First-principles data

Ta2NbGa2 (space group P4/mbm) / DFT (r2SCAN) / mean atomic volume: 17 Å^3/atom